First-principles data

## Mo3Si4 (molybdenum silicide) [No. 139]
r2SCAN meta-GGA results
magnetic moment: 0.00 μB per atom

## CuAl5O8 [F-43m]
HSE06 hybrid DFT results
calculated band gap: 2.76 eV

## SiC2 (silicon dicarbide) [No. 96]
r2SCANh results
calculated least direct gap: 3.43 eV
density: 3.50 g/cm³
energy above competing phases: 988 meV/atom

## CaIn4Pb5 intermetallic [No. 123]
r2SCAN meta-GGA results
volume: 28.5 Å³ per atom

## BeTi(BO3)2 [R-3]
r2SCAN meta-GGA results
shear modulus: 93 GPa
Young's modulus: 240 GPa

## Ba3Y4O9 (barium yttrium oxide) [No. 146], (01-12) face
r2SCAN meta-GGA results
surface energy: 0.94 J/m²

## Ba17O16 [I4/m]
r2SCAN, from the optical spectrum results
plasma energy of the free electrons: 1.81 eV

## Fe2Ga3N5 (iron gallium nitride) [No. 36]
r2SCAN meta-GGA results
largest atomic moment: 3.36 μB
magnetisation: 0.00 T

## (1-10)-oriented Ta10Ga5GeC2 surface [No. 1]
r2SCAN meta-GGA results
surface energy: 1.89 J/m²

## Zn2InPSe2 [No. 44], temperature: 300
r2SCAN+rVV10 results
lattice thermal conductivity along c at 300 K by the Boltzmann equation in r2SCAN: 8.33 W/(m K)

## BiRe4S8Br2 [No. 2]
HSE06 hybrid DFT results
calculated band gap: 1.89 eV

## SnVO2 (tin vanadium oxide) [No. 166]
r2SCAN meta-GGA results
remark: the magnetic order is undecided
largest atomic moment: 1.50 μB
magnetisation: 0.00 T
size of the spin polarisation at Fermi level: 0.00 %
lead of parallel spins over the best other order: -2 meV per magnetic atom

## ZnGaSi5As3 [No. 44], temperature: 300
Boltzmann equation in PET-MAD, on a structure that the potential relaxed and DFT didn't results
mean lattice thermal conductivity at 300 K by the Boltzmann equation in a learned potential: 18.76 W/(m K)
lattice thermal conductivity in its best direction at 300 K by the Boltzmann equation in a learned potential: 23.38 W/(m K)
lattice thermal conductivity in its worst direction at 300 K by the Boltzmann equation in a learned potential: 10.00 W/(m K)
ratio of the best direction's lattice thermal conductivity to the worst's at 300 K by the Boltzmann equation in a learned potential: 2.34
mean lattice thermal conductivity with one isotope of each element at 300 K by the Boltzmann equation in a learned potential: 19.29 W/(m K)
mean width of the phonons, as a share of their frequency, at 300 K by the Boltzmann equation in a learned potential: 0.52 %

## BeAl2Te4 [Amm2]
HSE06 hybrid DFT results
calculated band gap: 1.21 eV

## Hf2ZrN4 (hafnium zirconium nitride) [No. 227], (310) face
r2SCAN meta-GGA results
surface energy: 1.63 J/m²

## Na3(CN2)(N3) [No. 221]
SCAN results
formation energy: -0.38 eV per atom